We ran HSE12s on Cs3KLi4O4 (P1) and found that its computed smallest direct gap is 2.934 eV. When CaHfGeO5 (C2/c) (+3% biaxial strain in the (001) plane) is calculated with mBJ, the computed smallest direct gap is 5.680 eV. We ran HSEsol on Ba3SrTaNbS9 (P3m1) and found that its computed smallest direct gap is 1.237 eV. When ordered Sc0.5Al0.5N (#123) (at 3 GPa) is calculated with hybrid DFT (HSE06), the computed smallest direct gap is 1.794 eV.